DFT (r2SCAN) run on Sr2Ag3RuO6 (space group C2/m) finished: electrons per atom (filled shells, Ag 4d) = 9.7, band centre from the valence band top (filled shells, Ag 4d) = -3.13 eV, electrons per atom (filled shells, Ru 4d) = 5.5, band centre from the valence band top (filled shells, Ru 4d) = -4.27 eV, electrons per atom (filled shells, O 2p) = 5.1, band centre from the valence band top (filled shells, O 2p) = -2.98 eV
DFT (r2SCAN) run on Sr3GeN3 (space group R-3) finished: elastic constant (C15) = -3.3 GPa
r²SCAN+rVV10 run on C14H32N6 (space group P-1) finished: formation energy = -0.11 eV/atom
r²SCAN+rVV10 run on K2CeUS4 (space group P2/m) finished: nearest neighbours (U–S) = 2.83 Å, nearest neighbours (Ce–S) = 2.87 Å, nearest neighbours (K–S) = 3.19 Å